Calculated properties

compound, space group, method, result
Ir2RuMg2Sc5, "P4/mbm, tetragonal", r2SCAN, scandium 3d density of states at the Fermi energy per eV per scandium atom 0.96; ruthenium 4d density of states at the Fermi energy per eV per ruthenium atom 0.39; iridium 5d density of states at the Fermi energy per eV per iridium atom 0.43
ZnAu3Ca6, "P21/m, monoclinic", r2SCAN, calcium 3d density of states at the Fermi energy per eV per calcium atom 0.52; gold 5d density of states at the Fermi energy per eV per gold atom 0.032; zinc 3d density of states at the Fermi energy per eV per zinc atom 0.006